Task: estimate the hybrid DFT (HSE06) result for AgTa2Te4 (C2/m).
Answer: enthalpy of formation -0.4 eV/atom

Q: What does DFT (r2SCAN) give for Pa3Ge (Pm-3m)?
A: The enthalpy of formation is -0.3 eV/atom.